DFT results

scandium indium nitride Sc₅In₂N₇ (C2/m) / DFT-PBEsol / lattice constant a: 13.94 Å / lattice constant b: 3.207 Å / lattice constant c: 7.788 Å / density: 5.678 g/cm³ / mean distance to the nearest neighbour: 2.228 Å / β of the conventional cell: 111.9 °
bismuth scandium aluminum oxide Bi₂ScAlO₆ (P4/mmm), at 8 GPa / PET-OMAD-S (machine-learned potential) / volume: 11.3 Å³ per atom
Zr2SSe3 (P-3m1), P-3m1 order with 25% unlike pairs / HSE06@PBE / calculated band gap: 1.01 eV
ZrMoGeSi3 (Amm2), -0.75% uniaxial strain along [100] / DFT-PBEsol / lattice constant a: 4.611 Å / lattice constant b: 4.694 Å / lattice constant c: 8.312 Å / density: 6.352 g/cm³ / mean distance to the nearest neighbour: 2.679 Å / shortest distance from Mo to its first shell of neighbours: 2.684 Å
calcium hafnium ruthenium oxide Ca₂HfRuO₆ (C2/m), on the lattice of Sr2HfRuO6 / HSEsol / largest spin moment on one atom: 1.256 μB
CsHgAs₃O₆ (R3), +2% biaxial strain in the (0001) plane / TPSS / calculated band gap: 1.50 eV
barium selenide BaSe₃ (P4̄2₁m), +3% uniaxial strain along [100] / DFT-PBEsol / lowest optical phonon at the zone centre (negative if imaginary): 55.43 cm⁻¹
TaPtAl₂ intermetallic (I4/mmm), on the lattice of TaNiAl2 / DFT (LDA) / density of states within about 0.2 eV of the Fermi level: 0.492 states/eV per atom / mean Fermi velocity: 4.112 10⁵ m/s
Fe3CoAu2 (P3m1) / PET-OMat-S (machine-learned potential) (remark: without LO-TO splitting) / highest zone-center phonon frequency: 235 cm⁻¹
tungsten molybdenum chromium nitride W₂MoCrN₄ (P3̄m1), -0.75% uniaxial strain along [11-20] / DFT-r2SCAN (remark: doubtful) / density of states within about 0.2 eV of the Fermi level: 0.419 states/eV per atom
YVCoAu intermetallic (Amm2) / DFT-PBE / density of states within about 0.2 eV of the Fermi level: 0.703 states/eV per atom / mean Fermi velocity: 2.299 10⁵ m/s
InAl₂Sb₂As (P3m1) / MS2 / calculated band gap: 0.66 eV
barium chloride BaCl₂ (Pnma), -3.6% biaxial strain in the (001) plane / PET-OMAD-S+D3(BJ) (machine-learned potential) / energy relative to the unstrained cell: 13.25 meV/atom / mean in-plane stress, positive in tension: -2.269 GPa
zinc blende AlP, +2% biaxial strain in the (001) plane, other dimensions held / HSE06@PBE / calculated band gap: 2.24 eV [expt.: unstrained AlP (zincblende, F-43m): band gap = 2.45 eV (298 K, indirect)]
CoNiCu₂ intermetallic (P3m1), -0.8% biaxial strain in the (0001) plane / DFT-PBEsol / calculated band gap: 0.00 eV
Ga3InN4 (I4/mmm), on the lattice of Sc3InN4 / DFT-PBEsol / lowest optical phonon at the zone centre (negative if imaginary): -190.4 cm⁻¹
trirutile-type Li₂TiF₆, -4.5% biaxial strain in the (001) plane, other dimensions held / DFT-PBEsol / energy relative to the unstrained cell: 20.75 meV/atom / mean in-plane stress, positive in tension: -7.760 GPa
titanium vanadium oxide TiVO₃ (R3c) / DFT-PBE (remark: not the ground state) / density: 4.745 g/cm³ / mean distance to the nearest neighbour: 1.986 Å / lattice constant a: 5.005 Å / lattice constant c: 14.21 Å / mean distance from the V site to its 6 nearest neighbours: 2.035 Å
vanadium molybdenum nitride VMoN₂ (P6̄m2) / SevenNet-0 (machine-learned potential) / volume: 9.5 Å³ per atom
WMoS₂Te₂, free-standing 2D crystal, +2.4% biaxial strain in its plane / HSE06@PBE / electron affinity: 3.85 eV
Co3PdFe3 (R3) / DFT-PBEsol / net magnetic moment: 1.89 μB per atom
indium gallium nitride In₅GaN₆ (Cm), +1.6% uniaxial strain along [001] / DFT (LDA) / volume: 14.4 Å³ per atom
Sn₂CGe (P3m1) / DFT-PBEsol / formation energy: 0.64 eV per atom
Mn₂FeCo₉ intermetallic (P4/mmm) / DFT-PBEsol / net magnetic moment: 1.63 μB per atom